First-principles data

According to HSE06 hybrid DFT, monoclinic Ag2CdSSiTe3 [No. 8] has a volume of 29.1 Å³ per atom.
At the MACE-MPA-0 (machine-learned potential) level, cubic ordered RuGe0.5Si0.5 [No. 225] shows a lowest optical phonon at the zone centre (negative if imaginary) of 187.5 cm⁻¹.
According to r²SCAN+D3(BJ), triclinic AlCu2GaSSe3 [No. 1] (remark: doubtful: it includes the strain energy of another functional's geometry) has an energy of mixing from Cu2GaAlSe4 and Cu2GaAlS4 in the I-4 structure of 3.679 meV/atom.
At the MACE-MPA-0 (machine-learned potential) level, NaLiPd3O4 [Imm2] shows a shear modulus (Hill average) of 32.88 GPa, a Young's modulus (Hill average) of 88.95 GPa, a highest zone-centre vibration of the computed cell of 538.1 cm⁻¹, a Poisson's ratio (Hill average) of 0.353, a longitudinal speed of sound in a polycrystal of 4.803 km/s and a transverse speed of sound in a polycrystal of 2.291 km/s.
According to r²SCAN+rVV10, rhombohedral magnesium bromide (MgBr2) [No. 166] has a computed band gap of 5.15 eV. As measured, MgBr2 (P-3m1) has a band gap of 8.2 eV.
At the DFT (PBEsol) level, Sc2In2Y3N7 [R3m] (remark: without LO-TO splitting) shows a highest zone-center phonon frequency of 590 cm⁻¹.
At the r2SCAN meta-GGA level, In3AlSbAs3 [Pm] (remark: doubtful: the gap is so narrow that the bands may be inverted) shows a mean electron effective mass of 0.03 electron masses.
According to GLLB-SC, tetragonal zircon BiVO4 [I41/amd] (+0.8% uniaxial strain along [100]) has a computed band gap of 4.00 eV.